Computed values

We ran PET-OMat-S (machine-learned potential) on Fe2BaPAs (space group I4mm) and found that its lowest optical phonon frequency at Γ (imaginary shown as negative) is 89.08 cm^-1.